Simulation summary

Ba₂Sr₂Bi₂Se (I4/mmm, #139) was studied in HSE, where its calculated min. direct gap equals 0.96 eV, its calculated E_gap with SO coupling equals 0.50 eV and its calculated direct band gap with SOC equals 0.50 eV.
Within r²SCAN, Mg₂Al (Cmcm, #63) is found to have a spectral reflectance R(λ) at 450 nm of 87 %, a spectral reflectance R(λ) at 550 nm of 87 %, a spectral reflectance R(λ) at 633 nm of 87 % and a spectral reflectance R(λ) at 650 nm of 87 %.
YSc₅Al₃ (P6₃/mcm, #193) was studied in r²SCAN, where its electric field gradient V_zz at Y equals 1.25 ×10²¹ V/m², its asymmetry parameter η of the Y EFG tensor equals 0.00, its electric field gradient V_zz at Al equals 0.93 ×10²¹ V/m², its asymmetry parameter η of the Al EFG tensor equals 0.80, its magnitude of e²qQ/h at the Al site equals 3.30 MHz and its highest pure quadrupole resonance frequency of aluminum equals 0.902 MHz.
Within r²SCAN, Sc₈Cu₂Au (C2/m, #12) is found to have a log-log slope of magnetic moment versus volume of 1.95 and a bulk modulus (K) of 67.4 GPa.